First-principles data

compound, system, functional, remark, result
bare Mo(110), "reaction Hf(NEtMe)4 → C12H31HfN4* + H* (by C-H scission; Hf(NEtMe)4 = tetrakis(ethylmethylamido)hafnium), 1.12 nm² cell", RPBE//r2SCAN+rVV10, not checked against measurements, reaction energy (from the separated reactants to the adsorbed products) 0.08 eV
amorphous form of InGaZnO4, "O atom (bonded to 1 In, 2 Ga and 1 Zn at 1.86 to 2.29 Å), defect-free, quenched sample 5", r2SCAN with semicore states, such values missed their lab check; a learned potential made the glass, quadrupole coupling C_Q of ¹⁷O -3.32 MHz